{"formula": "Ag2 La8 Sn1", "sg": "C2/m, monoclinic", "xc": "r2SCAN", "shear modulus [GPa]": 14.9, "Young's modulus [GPa]": 39.5, "Poisson ratio": 0.33, "density [g/cm³]": 6.79, "hydrostatic bulk modulus [GPa]": 37.0, "universal anisotropy index": 0.48}
{"formula": "Au6 Cu2 In1", "sg": "C2/m, monoclinic", "xc": "r2SCAN", "shear modulus [GPa]": 20.0, "Young's modulus [GPa]": 57.1, "Poisson ratio": 0.43, "density [g/cm³]": 15.7, "hydrostatic bulk modulus [GPa]": 122, "universal anisotropy index": 7.5}
{"formula": "Ag1 C2 La2", "sg": "C2/c, monoclinic", "xc": "r2SCAN", "density [g/cm³]": 6.13}
{"formula": "cobalt pyrovanadate (Co2V2O7)", "sg": "P21/c, monoclinic", "xc": "r2SCAN+U shifted to the HSE06 gap", "onset of direct absorption at 1 per μm [eV]": 3.48, "calculated onset above band gap [eV]": 0.04, "onset of direct absorption at 10 per μm [eV]": 3.67, "direct absorption at 589 nm [per μm]": 0.00, "efficiency of an ideal solar cell 0.5 μm thick by direct absorption [%]": 1.4}